Calculated properties

AlO3Ti in R-3, #148, under biaxial strain of +1% in the (0001) plane by r²SCAN → net magnetization 0.20 Bohr magnetons per atom
CoIrF6 in R-3, at 3 GPa by SCAN+rVV10 → net magnetization 0.50 Bohr magnetons per atom
MoTe4V in P-6m2, #187 by TASK → net magnetization 0.17 Bohr magnetons per atom
MnGa2 in P4/mmm by WC → net magnetization 0.47 Bohr magnetons per atom